Simulation summary

O2 on fluorinated α-Al2O3(0001) with 15.3 bridging F/nm², coverage 0.73 per nm², intact
functional: r²SCAN+rVV10
min. nonbonded d(O···F), O in adsorbate, F in surface: 3.00 Å
largest Δr(O–O) upon adsorption: 0.000 Å